Computed values

Q: What does HSE12s give for FeNb4Ta (space group No. 12) (remark: doubtful)?
A: The mixing energy relative to Ta5Fe and Nb5Fe in the C2/m structure is 10.20 meV per atom.

Q: What does GGA-PBEsol give for FeNb3Ta2 (space group No. 8)?
A: The mixing energy relative to Ta5Fe and Nb5Fe in the C2/m structure is 15.28 meV per atom, the Hill-averaged Poisson ratio is 0.359, the isotropic aggregate VP is 4.930 km/s, the transverse elastic wave velocity in the polycrystal is 2.309 km/s and the Debye temperature from elastic wave velocities is 305.1 K.